Simulation summary

* MoPt$_{4}$ (I4/m, No. 87), +1% biaxial strain in the (001) plane, other dimensions held: MEAM (force field) energy relative to the unstrained cell 5.282 meV/atom, mean in-plane stress, positive in tension 5.489 GPa